[HSE06 on r²SCAN geometries] amorphous mixed oxide of indium, gallium and zinc in the atomic proportions 5:1:3, Zn atom (neighbours O at 1.93, 2.02 and 2.06 Å; H at 1.64 Å; nearest metal Zn at 2.74 Å; 1.64 Å from the defect) at an O vacancy holding one H (charge +1; as H on metal; the missing O was bonded to 2 In and 2 Zn; nearest metals Zn at 1.7 Å, In at 2.5 Å, In at 2.7 Å, Zn at 2.8 Å and Ga at 3.1 Å) (remark: such values missed their lab check; a learned potential made the glass; includes a lasting rearrangement of the glass; the sign means little, as η is near 1): quadrupole coupling C_Q of ⁶⁷Zn = 24.6 MHz, field-gradient asymmetry η = 0.91
[PBE0-D3(BJ)] gas-phase reaction TiCp2(NEt2)2 → TiCp2(NEt2) + NEt2 (remark: not checked against measurements): bond dissociation enthalpy at 298 K = 147.9 kJ/mol, reaction entropy at 298 K and 1 bar = 224 J/(mol K)